Computed values

the gas-phase protolysis Ir(cod)Cp + HI → Ir(cod)I + CpH (cod: 1,5-cyclooctadiene) was studied in transition-state theory with Eckart tunneling on PW6B95-D3(BJ)//ωB97X-D3(BJ) (remark: the same calculation in ωB97M-V missed its lab check on rates), where its log10 of the high-pressure-limit rate constant (cm³ molecule⁻¹ s⁻¹) at 100 °C equals -24.2, its log10 of the high-pressure-limit rate constant (cm³ molecule⁻¹ s⁻¹) at 200 °C equals -22.0, its log10 of the high-pressure-limit rate constant (cm³ molecule⁻¹ s⁻¹) at 300 °C equals -20.7 and its log10 of the high-pressure-limit rate constant (cm³ molecule⁻¹ s⁻¹) at 400 °C equals -19.7.
Within rev-vdW-DF2, CH₂OH adsorbed on the (0001) surface of ruthenium precovered with 1.3 hfac per nm² (1.59 nm² cell, hfac: hexafluoroacetylacetonate) (remark: this method missed its lab check on clean surfaces) is found to have a formation energy taking CH₄(g), H₂O(g) and H₂(g) as reference states of 0.43 eV.
Within RPBE, diffusion of the pair of substitutional P and a vacancy on Al sites along the Σ5 (210)[001] symmetric tilt grain boundary in L12 Al3Sc (remark: not checked against measurements) is found to have a ΔE_seg (reference: same defect in bulk Al₃Sc, negative = segregation favored) of -1.50 eV.
Within HISS, hafnium-site iron (Fe(Hf)) in HfO₄Zr (Pc, no. 7) (total magnetic moment 4 μB for q = +2 and 5 μB for q = +1, metastable configuration at q = +1) (remark: the same atoms are lower as another defect; the host itself traps this carrier about as well; this method missed its lab check) is found to have a double donor level (+/2+) above E_v of 0.56 eV and a double donor level (+/2+) below E_c of 5.94 eV.
An In atom (bonded to 5 O; to 6 O without the defect; 2.80 Å from the defect) at interstitial H (charge +1; as a hydroxyl; nearest metals Zn at 2.5 Å, In at 2.8 Å, In at 2.9 Å, In at 2.9 Å and In at 3.0 Å) in amorphous indium gallium zinc oxide with an atomic ratio of In:Ga:Zn = 10:1:1 was studied in HSE06 on r²SCAN geometries (remark: such values missed their lab check, which had only other elements; a learned potential made the glass), where its C_Q(¹¹⁵In) equals 274 MHz.
S bound to the Al vacancy in AlRh (Pm3̄m, no. 221) (8 Rh and 5 Al around the sulfur atom) was studied in PBEsol on rescaled r²SCAN geometries (remark: not checked against measurements; the small cell strains the interstitial, raising its energy), where its interstitial S–vacancy binding energy without zero-point correction (positive = attractive) equals 3.76 eV and its trapping energy of interstitial sulfur at the vacancy (positive if trapping is favourable, including r2SCAN zero-point energy) equals 3.80 eV.
Within r²SCAN-D4/SMD//B3LYP-D4, the oxidation of the Si-Si bond in the silicon cluster model Si(SiH₃)(OH)₂-SiH₃ by H₂O₂ in aqueous solution (etchant 1 mol dm⁻³, 1 additional explicit solvent water, stepwise oxidation) (remark: this method missed its lab check) is found to have a G(reactant complex) − G(separated reactants) at 25 °C of 18.0 kJ/mol, a Gibbs free energy of the first transition state (Si-O bond formation and 2 H transfers) relative to the separated reactants at 25 °C of 91.2 kJ/mol, a ΔG of the adduct intermediate with respect to the separate reactants at 25 °C of 55.9 kJ/mol, a Gibbs free energy of TS2 (Si–O formation, Si–Si and O–O cleavage, H transfer) relative to the separated reactants at 25 °C of 43.4 kJ/mol and a relative Gibbs energy of the post-reaction complex (25 °C, separated reactants as zero) of -526.0 kJ/mol.
Within PBE0-D3(BJ)//ωB97X-D3(BJ), the gas-phase silylation YCp3 + SiH4 → Y(SiH3)Cp2 + CpH (remark: not checked against measurements; the saddle lies below the separated products) is found to have an enthalpy barrier at 298 K with respect to the free reactants on the singlet potential energy surface of 98.0 kJ/mol.
Within r2SCAN, a Ga atom (bonded to 4 O; to 5 O without the defect; 2.12 Å from the defect) at an O vacancy (charge +2; the missing O was bonded to 2 In and 1 Ga; nearest metals Ga at 2.1 Å, In at 2.2 Å, In at 2.3 Å, In at 3.1 Å and Zn at 3.4 Å) in amorphous indium gallium zinc oxide with an atomic ratio of In:Ga:Zn = 3:1:1 (remark: not checked against measurements; a learned potential made the glass; without the cell's charged background, about 0.2 eV higher per unit of positive charge; with the core hole its sign may differ) is found to have an initial-state Ga 1s core-level binding energy shift relative to the Ga average in the defect-free film of -0.05 eV and an initial-state chemical shift of the Ga 1s XPS binding energy from the same atom's defect-free value of 0.05 eV.
F on Sb's site in Al2SbAs (P-4m2) (an ordered alloy) was studied in r²SCAN+rVV10, where its Bader charge on F for defect charge state q = +2 equals -0.97 e and its Bader charge on F for defect charge state q = 0 equals -1.00 e.
an orthorhombic (Pca2_1) ZrO₂(001) ferroelectric capacitor with Ru(0001) electrodes at zero bias (8 cation planes thick, hcp Ru strained to fit the film, abrupt single-domain model, polarization counted from cubic fluorite, polarized from bottom to top, with one O moved from the film's outermost layer into the electrode at the bottom interface, one per 80 Å², neutral cell, planes counted from the interface that the polarization points away from) was studied in r²SCAN+rVV10 (remark: not checked against measurements; the electrode is strained by up to 5.5%), where its out-of-plane component of the cation–anion relative polar displacement for cation layer 2 equals 0.31 Å, its out-of-plane component of the cation–anion relative polar displacement for cation layer 3 equals 0.32 Å, its out-of-plane component of the cation–anion relative polar displacement for cation layer 4 equals 0.32 Å, its out-of-plane component of the cation–anion relative polar displacement for cation layer 5 equals 0.33 Å, its out-of-plane component of the cation–anion relative polar displacement for cation layer 6 equals 0.33 Å and its out-of-plane component of the cation–anion relative polar displacement for cation layer 7 equals 0.35 Å.
The band of the O-H stretch of weakly hydrogen-bonded OH bonded to Si (2 modes per cell) at the reacting site before the step O-HfCl3* + MeNH2 → O-HfCl2(NHMe)* + HCl (earlier: HfCl4 binds at O-H and loses Cl as HCl) on hydroxylated α-cristobalite SiO₂(101) (single silanols, 4.9 OH/nm²) (cell area 1.6 nm²) was studied in PBEsol (remark: not checked against measurements), where its IR intensity per cell from the dynamic dipole normal to the surface equals 140 km/mol.
Within TASK, interstitial H near the interfaces of HfO₂ on an interfacial SiO₂ layer on Si(110) (0.6 Å into the Si from interface 1, the upper (110) face of Si against SiO₂, bonded to 1 Si at charge +1, bonded to 1 Si at charge -1) (remark: one site in one model; one charge is only metastable; the same calculation in HSE06 missed its lab check) is found to have a +1/0 CTL with respect to the VBM of Si of 1.05 eV.
gaseous Ni(CO)(PMe3) (name: carbonyl(trimethylphosphine)nickel) was studied in binary-encounter-Bethe (BEB) theory on G0W0 levels//ωB97X-D3(BJ) (remark: not checked against measurements), where its maximum total electron ionization cross section σ_max equals 22.3 Å² and its electron energy E_max at peak ionization cross section equals 80 eV.
Within HSE06 on r²SCAN+rVV10 geometries, ZrO₂ with the monoclinic P21/c structure, Gd acceptors on 12.5% of the cation sublattice, O-site vacancies (3.12%) providing charge compensation (lattice-matched to the polar phase's (001) plane under 0% biaxial strain, own minimum-energy orientation, cation disorder from a single Zr₂₈Gd₄O₆₂ SQS) (remark: not checked against measurements; a more distorted form of the stress-free polar phase is lower) is found to have an energy relative to the polar orthorhombic Pca2_1 film of -39.5 meV per formula unit.
Within r2SCAN, the fluorine-aluminum pair (F(O)–Al(Ge)) in tetragonal GeO₂ (minimum-energy configuration at every charge state) (remark: not checked against measurements) is found to have an algebraically smallest eigenvalue of P_ij, the elastic dipole tensor, in the 0 charge state (positive if the crystal expands) of -2.9 eV, a middle principal value of the elastic dipole tensor P_ij at q = 0 (positive = expands the crystal) of -0.7 eV and a P_1 in the 0 charge state (elastic dipole principal values ordered P_1 ≥ P_2 ≥ P_3, positive for dilatation of the crystal) of 5.5 eV.
Within HSE06, C on N's site next to Mg on B's site in BN (F-43m) (charge +1, spin 1/2, about C1 symmetry, nucleus: N with 4 B at 1.55 to 1.58 Å, 2.39 Å from the atom with the most spin) (remark: probably depends on the cell's size) is found to have a spin-up minus spin-down p occupation in the atom's PAW sphere of 0.047 electrons.
an O vacancy near the interface of amorphous HfO2 on amorphous SiO2 (model 2) (1.2 Å into the amorphous SiO2 from interface 1, total charge 0, reaction: Si-Si + HF → Si-F + H-Si) was studied in HSE06 (remark: one path at one site in one model; an end point may not be fully relaxed; may include a change elsewhere in the stack; the products have a lower arrangement; not checked against measurements), where its reverse activation energy equals 1.97 eV.
Within RPBE//r²SCAN+rVV10, the etch step *Ga + *NH2 + HF(g) + HF(g) → *Ga-F + HF(g) + NH3(g) (HF turning NH2 into NH3, with a second HF as the proton's relay) on GaN(0001) with 75% of the surface Ga atoms terminated by NH₂ and 25% by NH₃ (1.05 nm² surface cell) (remark: not checked against measurements; a barrierless path may exist; a higher saddle may lie on the way; the polar slab has an unscreened field; the saddle covers only a later part of the step; the saddle covers only part of the step) is found to have a transition-state energy relative to the adsorbed products of 0.04 eV.
a parallel-stacked MgBr₂ (top)/SnSe₂ (bottom) bilayer in the AbC BcA configuration (stacking sequence read from the bottom up, capital letters denote anions, lattice-matched by strain) was studied in HSE06 on r²SCAN+rVV10 geometries (remark: not checked against measurements), where its valence band maximum at 0.25 of the way from Γ to M relative to the upper vacuum level equals -6.463 eV, its layer 1 character of the valence-band maximum (bottom layer = 1) equals 100 %, its layer 2 character of the valence-band maximum (bottom layer = 1) equals 0.00 %, its conduction band minimum at M relative to the top vacuum level equals -5.000 eV, its CBM weight on layer 1 from the bottom equals 100 % and its CBM weight on layer 2 from the bottom equals 0.00 %.
C interstitial (C_i) near the interface, nitrided SiO₂ on 4H-SiC polar faces (5.9 Å into the 4H-SiC from interface 1, the Si face, (0001), of 4H-SiC against nitrided SiO2, bonded to 1 C + 2 Si at charge +2, bonded to 1 C + 3 Si at charge -2) was studied in HSE06 (remark: one site in one model; its rebonding leaves an atom further out short of a bond; this method missed its lab check), where its Hubbard U of the defect level, U_eff, with q = 0 as the middle charge state equals 0.79 eV and its Hubbard U of the defect level, U_eff, with q = -1 as the middle charge state equals 0.15 eV.
Solute Bi atoms in Pd₂Si (P6̄2m, no. 189) (Δμ_i ≤ 0 and vacancy E_f ≥ 0 as the only bounds on the rich limits, no limits from other compounds) was studied in optB86b-vdW on r²SCAN geometries (remark: the same calculation in r2SCAN missed its lab check; this route is in doubt), where its activation energy for Pd-vacancy-mediated diffusion at equilibrium under Pd-rich conditions, referenced to the most stable site equals 5.11 eV and its Si-rich equilibrium activation enthalpy of diffusion via V_Pd, with its most stable site as the zero of energy equals 1.40 eV.
Boron-site tungsten (W(B)) in Al₇BN₈ (Cm, no. 8) (ordered phase of the alloy) was studied in HSE06, where its distance between W and its nearest neighbor N in the +3 charge state equals 1.86 Å, its W dopant offset from the lattice site at q = +3 equals 0.13 Å, its distance between W and its nearest neighbor N in the +2 charge state equals 1.89 Å, its W dopant offset from the lattice site at q = +2 equals 0.22 Å, its distance between W and its nearest neighbor N in the +1 charge state equals 1.99 Å and its W dopant offset from the lattice site at q = +1 equals 0.31 Å.
Within PBEsol ΔSCF on r²SCAN geometries, bismuth replacing aluminum in rhombohedral perovskite LaAlO3 (charge +2, atom: O with 1 Al at 1.89 Å, 1 Bi at 2.03 Å and 4 La at 2.51 to 3.11 Å, 2.0 Å from the defect) (remark: such values missed their lab check) is found to have an O 1s BE shift vs. pristine crystal of 0.91 eV.